HfTiSe2Te2, sheet by PBE => electron work function 4.94 eV
Hf1 Te4 V1, two-dimensional (2D) nanosheet by LDA => electron work function 5.07 eV
S4 Ta1 W1, two-dimensional (2D) nanosheet, +1.5% biaxial strain in its plane by PBE => electron work function 5.86 eV
S2 W1, two-dimensional (2D) nanosheet, +1.5% uniaxial strain in its plane, at right angles to a shortest lattice vector, other dimensions held by PBEsol (remark: doubtful) => electron work function 5.70 eV
WTe2, sheet by PBEsol => electron work function 4.43 eV
O2 V1, two-dimensional (2D) nanosheet by PBEsol => electron work function 7.74 eV
Pt1 Se2 Te2 Ti1, two-dimensional (2D) nanosheet by LDA (remark: doubtful) => electron work function 4.51 eV
C, two-dimensional (2D) nanosheet, -2.4% biaxial strain in its plane by r²SCAN (remark: doubtful) => electron work function 4.05 eV
Mo1 Se1 Te1, two-dimensional (2D) nanosheet, on the lattice of HfSeTe by HSE06 (remark: doubtful) => electron work function 5.08 eV
ReSSe, sheet, on the lattice of WSSe by PBEsol (remark: doubtful) => electron work function 4.22 eV
GeSb2S4, sheet, on the lattice of GeSb2Se4 by LDA (remark: doubtful) => electron work function 5.28 eV
ordered W₀.₅Mo₀.₅O₃, two-dimensional (2D) nanosheet, +3% biaxial strain in its plane by PBE (remark: doubtful) => electron work function 7.86 eV
Mo1 Se4 Sn1, two-dimensional (2D) nanosheet, +1.6% uniaxial strain in its plane, at right angles to a shortest lattice vector by PBE => electron work function 5.29 eV
WSnS4, sheet by r²SCAN => electron work function 5.65 eV
Se4 Sn1 Ti1, two-dimensional (2D) nanosheet by PBE => electron work function 5.67 eV
S2 Ta1, two-dimensional (2D) nanosheet, +0.8% biaxial strain in its plane by LDA => electron work function 5.26 eV
NbSnSe4, sheet by WC => electron work function 5.36 eV
Br2 Pd1, two-dimensional (2D) nanosheet, on the lattice of NiBr2 by HSE06 (remark: doubtful: this k-mesh is coarse for a metal) => electron work function 5.51 eV
MoReS4, sheet by LDA => electron work function 4.75 eV
WMoTe4, sheet, +2% uniaxial strain along a shortest lattice vector by PBEsol => electron work function 4.61 eV
FeBr2, sheet, on the lattice of FeCl2 by LDA => electron work function 5.28 eV
Cr2 Ge1 I2 Pb1, two-dimensional (2D) nanosheet, +1.5% biaxial strain in its plane by PBE (remark: doubtful) => electron work function 4.54 eV
Hg1 Se1 Sn1 Te1, two-dimensional (2D) nanosheet, +1.5% uniaxial strain in its plane, at right angles to a shortest lattice vector, other dimensions held by PBE (remark: doubtful) => electron work function 4.66 eV
Mn2 Sb1 Se5 V1, two-dimensional (2D) nanosheet by MS2 (remark: doubtful) => electron work function 5.50 eV
Pt1 Se1 Te1, two-dimensional (2D) nanosheet by PBE+SOC (remark: doubtful) => electron work function 4.92 eV
Mo1 Te2, two-dimensional (2D) nanosheet, +1.6% biaxial strain in its plane by WC => electron work function 4.67 eV
Hf1 Se4 Sn1, two-dimensional (2D) nanosheet by PBEsol => electron work function 5.78 eV
Nb1 S1 Se1, two-dimensional (2D) nanosheet by RPBE+SOC (remark: doubtful) => electron work function 5.52 eV
S3 Si1 Zn1, two-dimensional (2D) nanosheet by LDA (remark: doubtful) => electron work function 5.29 eV
Se4 Sn1 V1, two-dimensional (2D) nanosheet, +2% uniaxial strain along a shortest lattice vector by PBEsol => electron work function 5.46 eV
Cl3 V1, two-dimensional (2D) nanosheet by r²SCAN (remark: not the ground state) => electron work function 6.41 eV
Mo1 Re1 Te4, two-dimensional (2D) nanosheet by r²SCAN => electron work function 4.54 eV